Computed values

| Compound | Space group | Theory | Effective mass of electrons [m_0] |
|---|---|---|---|
| monoclinic C4H8AgN3S | P2_1/m | r2SCAN+rVV10 | 5.10 |
| rhombohedral La2CdCoO6 | R-3 | r2SCAN+U | 2.30 |
| monoclinic Ca2[B3O4(OH)4]Cl | P2_1/c | r²SCAN | 0.58 |
| hexagonal La3MgAlS7 | P6_3 | r²SCAN | 1.20 |